Calculated properties

According to PET-MAD-S 1.6 (machine-learned potential), Ba2Au (I4/mcm) has a shear modulus (Hill average) of 11.63 GPa, a Young's modulus (Hill average) of 30.12 GPa, an elastic constant C11 of 46.16 GPa, an elastic constant C12 of 16.34 GPa, an elastic constant C13 of 12.94 GPa and an elastic constant C33 of 43.69 GPa. At the SevenNet-l3i5+D3(BJ) (machine-learned potential) level, Sr2TeBr2 (R-3m) shows a shear modulus (Hill average) of 8.92 GPa, a Young's modulus (Hill average) of 22.97 GPa, an elastic constant C11 of 39.35 GPa, an elastic constant C12 of 14.01 GPa, an elastic constant C13 of 12.09 GPa and an elastic constant C33 of 19.04 GPa.